hexagonal Zr6BSnSi (space group P-62c) / LDA (remark: doubtful: it includes the strain energy of another functional's geometry) / E_form: -0.57 eV atom⁻¹
hexagonal gallium nitride (space group P-6m2) / optB88-vdW / shear modulus (VRH average): 42.52 GPa / VRH-averaged elastic modulus E: 109.7 GPa / elastic tensor component C11: 389.7 GPa / elastic tensor component C12: 209.5 GPa / elastic tensor component C13: 19.83 GPa [lab value: GaN (P63mc): shear modulus = 120 GPa (isotropic average); GaN (wurtzite, P63mc): Young's modulus = 287 GPa]
Cd2ZnS2Se (space group P3m1), +3.6% uniaxial strain along [11-20] / GGA-PBE (remark: doubtful) / mean electronic dielectric constant ε∞: 6.776 / zero-frequency electronic refractive index (directional average): 2.603
tetragonal palladium cobalt silicide (PdCoSi4) (space group P4/mmm) / PET-OMat-S (machine-learned potential) / elastic tensor component C44: 47.94 GPa / polycrystalline Poisson's ratio ν (Hill average): 0.354 / longitudinal wave speed cL in a polycrystal: 5.951 km/s / speed of sound (shear waves, polycrystal): 2.832 km/s / Debye characteristic temperature from elastic data: 390.3 K